First-principles data

Crystal & System & Theory & Remark & Result \\
\hline
amorphous phase of In-Ga-Zn-O with 1:3:6 cation stoichiometry & O atom (neighbours Ga at 1.81 Å (which has 3 O), Ga at 2.07 Å (5 O), In at 2.16 Å (5 O), Zn at 2.34 Å (5 O); 3.1 Å from the defect) at an O vacancy (charge +1; the missing O was bonded to 2 Ga and 1 Zn; nearest metals Ga at 1.6 Å, Ga at 1.8 Å, Zn at 2.5 Å, Ga at 3.4 Å and Zn at 3.5 Å) & HSE06 on r²SCAN geometries & a learned potential made the glass; this form is never the stable one in HSE06 & s-projected atomic spin population (PAW sphere) 0.002 electrons; atomic p spin population (PAW sphere) 0.067 electrons \\
amorphous In-Ga-Zn oxide (In:Ga:Zn = 3:1:2) & In atom (neighbours O at 2.07, 2.11, 2.15, 2.19, 2.28 and 2.54 Å; nearest metal Ga at 3.12 Å; 5.23 Å from the defect) at an O vacancy (charge +1; the missing O was bonded to 3 In; nearest metals In at 2.1 Å, In at 2.3 Å, In at 3.0 Å, Zn at 3.4 Å and Zn at 3.4 Å) & LAK on r²SCAN geometries & a learned potential made the glass; it may ionize in a larger cell; this form is never the stable one in HSE06 & s-projected atomic spin population (PAW sphere) 0.003 electrons; atomic p spin population (PAW sphere) 0.000 electrons; d-projected spin population within the atomic PAW sphere 0.000 electrons \\